{"compound": "reaction Co(acac)2* → Co(CH3C(O)CHC(CH2)O)(acac)* + H* on Si-terminated CoSi2(111)", "system": "acac: acetylacetonate", "method": "r2SCAN+rVV10//rev-vdW-DF2", "remark": "the same calculation in rev-vdW-DF2 missed its lab check; may be bound too weakly, as this method favours another spin", "activation energy (E_a) relative to the adsorbed reactant state [eV]": 0.68, "transition-state energy relative to the gas-phase reactant [eV]": -1.49}
{"compound": "gaseous MoSCl⁻", "system": "quintet, anion of: chlorosulfidomolybdenum", "method": "B2GP-PLYP-D3(BJ)//ωB97X-D3(BJ)", "electronic energy of the triplet state with respect to the quintet state [eV]": 0.15}
{"compound": "adsorbed RhCl(PF₃) on Rh(111) with preadsorbed I at 4.0 atoms/nm²", "system": "slab cell with a surface area of 1.01 nm²", "method": "rev-vdW-DF2", "remark": "this method missed its lab check on clean surfaces", "ΔE_form, energy zero set by solid Rh and HCl, HF, PH₃ and H₂ gases [eV]": -2.91, "change in E_ads with respect to the pristine surface (positive = less strongly bound) [eV]": 0.30}
{"compound": "o-hafnium oxide", "space_group": "Pca2₁, orthorhombic", "system": "pair made of H in an interstitial position and the O self-interstitial, charge 0, spin 1/2, about C1 symmetry, nucleus: Hf with 8 O at 2.09 to 2.58 Å, 2.12 Å from the atom with the most spin", "method": "hybrid DFT (HSE06)", "remark": "this charge is never the stable one; the electron may be partly the host's own", "Voronoi spin population of the atom [electrons]": -0.002, "integrated d spin density inside the atomic PAW sphere [electrons]": -0.002}
{"compound": "Cp adsorbed on Ru(10-15)", "method": "RPBE//rev-vdW-DF2", "remark": "the same calculation in rev-vdW-DF2 missed its lab check", "E_f (vs. CH₄(g), H₂(g)) [eV]": 5.15}
{"compound": "β-Si3N4(0001) with 6.0 NH2 and 6.0 NH per nm²", "system": "band of the rock of CH3 bonded to N (mixed with the antisymmetric deformation of CH3 bonded to N; the highest in wavenumber of 3 such; 2 modes per cell) at the reacting site after the step N-H* + SiMe2(NMe2)2 → N-SiMe(NMe2)2* + CH4, 1.5 nm² cell", "method": "DFT-PBEsol", "remark": "not checked against measurements; the product may have lower forms; rough, from few k-points", "sum of the two in-plane components of the infrared intensity per cell [km/mol]": 120}
{"compound": "gaseous BCl(NMe2)", "system": "name: chloro(dimethylamido)boron", "method": "ωB97M-V//ωB97X-D3(BJ)", "B 2p character of the vertically ionized orbital [%]": 43, "B 2s character of the vertically ionized orbital [%]": 26, "Cl 3p character of the vertically ionized orbital [%]": 15, "ionized-orbital character not attributable to occupied free-atom shells (vertical ionization) [%]": 8, "r_rms (ionized orbital, vertical ionization) [Å]": 1.6}
{"compound": "SiH₃⁻ + As(SiH₃)₂ fragmentation channel in DEA to gaseous As(SiH₃)₃", "method": "ωB97M-V//ωB97X-D3(BJ)", "remark": "not checked against measurements", "thermochemical threshold E_th(0 K) [eV]": 1.44}
{"compound": "gaseous Ru(O2CH)3⁺", "system": "triplet, cation of: tris(formato)ruthenium", "method": "ωB97X-D3(BJ)", "Ru Hirshfeld charge [e]": 0.89, "Hirshfeld charge on each formato ligand [e]": 0.04, "Hirshfeld spin density on Ru": 1.62, "lowest Hirshfeld spin population on one formato ligand": 0.11, "highest Hirshfeld spin population on one formato ligand": 0.13}
{"compound": "one Pt atom on suspended single-layer 1H-MoTe₂ containing one Mo vacancy", "system": "initial adsorption site, periodic layer of 62 atoms per supercell", "method": "r2SCAN+rVV10", "energy of the highest occupied state referenced to the atom-side vacuum level [eV]": -4.73, "absolute LUMO level on the vacuum scale, atom side [eV]": -4.19}
{"compound": "gallium nitride", "system": "pair made of a Li-for-Ga substitution and F in an interstitial position, most stable geometry for each charge state", "method": "DFT (r2SCAN)", "remark": "not checked against measurements", "relaxation volume in charge state -2 with the Fermi level at the valence band maximum [Å^3]": 10.1, "defect relaxation volume in charge state -2 at E_F = E_CBM [Å^3]": -1.3, "gradient of formation energy against tensile biaxial strain, (001) plane, charge -2, p-type limit (E_F at VBM) [meV/%]": -93, "dE_f/dε for uniaxial stress ∥ [100] (ε > 0 in tension, q = -2, E_F = E_VBM, min. over orientations) [meV/%]": -45, "max. dE_f/dε over orientations (uniaxial stress ∥ [100], tensile ε > 0, q = -2, E_F = E_VBM) [meV/%]": -25}
{"compound": "perovskite SrTiO3 with 1 N for O and 1 F for O in 8 formula units", "system": "lowest arrangement found, stress-free, space group P1, pseudocubic axes a ≤ b ≤ c, single domain at 0 K and fixed strain", "method": "DFT-PBEsol", "remark": "the same calculation in r2SCAN+rVV10 missed its lab check; functionals disagree on how polar it is; the cell is polar, so this may be a frozen ferroelectric's response; its symmetry isn't settled; omits the quantum motion that keeps real SrTiO3 non-polar", "secant permittivity along a between ±1 MV/cm": 196, "P(1 MV/cm) − P(0) along a in the stiffer sense [μC/cm²]": 17.16, "dielectric energy density under 1 MV/cm applied in the less polarizable sense along a [J/cm³]": 4.99, "a-axis polarisation induced by a field of 1 MV/cm in the more polarisable sense [μC/cm²]": 17.29, "volumetric energy density on charging to 1 MV cm⁻¹ in the dielectrically softer sense along a [J/cm³]": 5.82}